DFT results

NbCu2 (P6/mmm), on the lattice of NbAu2; AM05+SOC; DOS near EF (about ±0.2 eV) 0.419 states/eV per atom; Fermi velocity averaged over the Fermi surface 3.884 10⁵ m/s
hexagonal palladium monotelluride, +2.4% uniaxial strain along [1-100]; r2SCAN; lattice parameter c 5.715 Å; crystal density 8.901 g/cm^3; mean NN distance 2.796 Å; d_min(Pd–first shell) 2.796 Å; longest Pd bond length in the first coordination shell 2.857 Å; average transverse strain -0.970 % [observed: unstrained PdTe (NiAs type, P63/mmc): a = 4.152, c = 5.67 Å; unstrained PdTe (kotulskite, nickeline type, P63/mmc): density 9.18 g/cm³]
MgZrN2 (R-3m); r2SCAN+rVV10; calculated electronic band gap 1.41 eV
Sr2AgMg (Amm2); HSE06; formation enthalpy -0.14 eV per atom
Pb2HfZrO6 (R3); PBEsol; lowest Γ-point phonon frequency excluding acoustic modes (imaginary reported as negative) 86.01 cm-1; ε∞ (isotropic average) 5.182; mean long-wavelength refractive index 2.276
MnIrPtAu (Pmmm); r2SCAN (remark: not the ground state); lowest Γ-point phonon frequency excluding acoustic modes (imaginary reported as negative) 87.36 cm-1
Se2Br (C2/m); rVV10 (remark: without LO-TO splitting); ω_max(Γ) 236 cm-1
Mg2PdAuAl (C2/c); LAK (remark: doubtful: it includes the strain energy of another functional's geometry); mixing energy relative to Mg2Pd2Al and Mg2Au2Al in the Immm structure -21.88 meV per atom
La2AsO2 (I4/mmm), on the lattice of Y2AsO2; r2SCAN+SOC; DOS near EF (about ±0.2 eV) 0.237 states/eV per atom
GaAl2NP2 (Imm2); LDA (remark: doubtful: it includes the strain energy of another functional's geometry); formation enthalpy -0.67 eV per atom
HgAlSBr (P3m1); rVV10; formation enthalpy -0.94 eV per atom
CaLiBi (I4/mmm); HSE12+SOC; DOS near EF (about ±0.2 eV) 0.125 states/eV per atom